Within r²SCAN+D3(BJ), C5H5FBrN in No. 11 (under 6 GPa) is found to have a computed smallest valence-to-conduction band gap at the same k-point of 2.409 eV.
Within DD-r²SCANH, YZrNO2 in No. 24 (under 8 GPa) is found to have a computed smallest valence-to-conduction band gap at the same k-point of 4.461 eV.
Mg2CdI6 in No. 12 was studied in N12-SX, where its computed smallest valence-to-conduction band gap at the same k-point equals 3.583 eV.
Within HSE12, As3N5 in No. 15 (under 20 GPa) is found to have a computed smallest valence-to-conduction band gap at the same k-point of 3.235 eV.